Calculations on La2InGaO6 (P21/c) with TM (remark: doubtful: it includes the strain energy of another functional's geometry) yield a ΔH_mix relative to LaInO3 (Pnma) and LaGaO3 (Pnma) of 15.77 meV atom⁻¹.

Calculations on ordered LaIn0.75Ga0.25O3 (No. 2) with B3PW91 (remark: doubtful: it includes the strain energy of another functional's geometry) yield a ΔH_mix relative to LaInO3 (Pnma) and LaGaO3 (Pnma) of 14.69 meV atom⁻¹.